DFT results

## Hf2C (space group P-3m1, #164), at the lattice parameters of Nb2C
LDA results
average DOS within approximately ±0.2 eV of the Fermi level: 0.548 states/eV per atom
average Fermi velocity: 3.400 10⁵ m/s

## HfTi2Se6 (space group C2/m, #12), biaxial ε_∥ = -1.6%, (001) plane
PBEsol+DMFT results
theoretical band gap E_g: 0.00 eV

## Zn4N2Se (space group Cmcm, #63)
PBEsol results
volume per atom: 12.8 Å³ per atom

## Ba2MnNiAs2N (space group P1, #1), up-up-down magnetic order
HISS results
theoretical band gap E_g: 0.00 eV